Computed values

rev-vdW-DF2 run on decomposition of adsorbed Zn(C2H5)2 to adsorbed Zn(C2H5) and adsorbed C2H5 on Mo(110) with 8.0 preadsorbed Cl atoms per nm², periodic surface cell of 1.12 square nanometres (remark: this method missed its lab check on clean surfaces' barriers; the saddle has no imaginary mode on a rigid slab; the layer rearranges into a higher form than its reference, and a lower one may exist) finished: transition-state energy referenced to the vapor-phase reactant = -0.29 eV, coverage-induced shift of the transition-state energy from its clean-surface value, both relative to the gas phase = 1.36 eV